## K2H2Se (C2/c)
HSE06 results
calculated band gap: 4.5 eV

## orthorhombic Rb3Y2(BO3)3 (Pna21)
HSE06 results
calculated band gap: 6.0 eV

## monoclinic CsRb2InI4 (P2/m)
HSE06 results
calculated band gap: 3.7 eV

## tetragonal BaPd2In2 (P4/nmm)
r²SCAN results
calculated band gap: 0.0 eV